{"compound": "CsH6Mg2Na", "space_group": "Fm-3m", "method": "r²SCAN", "net magnetic moment μ [μ_B/atom]": 0.00}
{"compound": "RbS2Sc", "space_group": "R-3m", "method": "r2SCAN+rVV10", "net magnetic moment μ [μ_B/atom]": 0.00}
{"compound": "Ba3Cu2H8", "space_group": "R-3m", "method": "r²SCAN", "net magnetic moment μ [μ_B/atom]": 0.00}
{"compound": "AlB4W2", "space_group": "Immm", "method": "r²SCAN", "net magnetic moment μ [μ_B/atom]": 0.00}
{"compound": "Hg4LiPo5", "space_group": "I-4", "method": "r2SCAN+rVV10", "net magnetic moment μ [μ_B/atom]": 0.00}
{"compound": "BaCaS3SeSi", "space_group": "Pnma", "method": "r²SCAN", "net magnetic moment μ [μ_B/atom]": 0.00}
{"compound": "GaNV3", "space_group": "Cmcm", "method": "r²SCAN", "remark": "the magnetic order is undecided", "net magnetic moment μ [μ_B/atom]": 0.00}
{"compound": "antifluorite potassium hexachloroplatinate", "method": "r2SCAN+rVV10", "net magnetic moment μ [μ_B/atom]": 0.00}
{"compound": "TaIr", "space_group": "Pmma", "method": "r²SCAN", "net magnetic moment μ [μ_B/atom]": 0.00}
{"compound": "KNa3O5W", "space_group": "P-1", "method": "r²SCAN", "net magnetic moment μ [μ_B/atom]": 0.00}
{"compound": "BaH4Ra", "space_group": "Pmc2_1", "method": "r²SCAN", "net magnetic moment μ [μ_B/atom]": 0.00}
{"compound": "As2Rb3Y", "space_group": "Ibam", "method": "r2SCAN+rVV10", "net magnetic moment μ [μ_B/atom]": 0.00}
{"compound": "BeRaSe2", "space_group": "P2_1/c", "method": "r2SCAN+rVV10", "net magnetic moment μ [μ_B/atom]": 0.00}
{"compound": "Mg2Si", "space_group": "Pnma", "method": "r²SCAN", "net magnetic moment μ [μ_B/atom]": 0.00}
{"compound": "Hf4Hg4N3", "space_group": "P-6m2", "method": "r²SCAN", "net magnetic moment μ [μ_B/atom]": 0.00}
{"compound": "Au4Lu", "space_group": "I4/m", "method": "r2SCAN+rVV10", "net magnetic moment μ [μ_B/atom]": 0.00}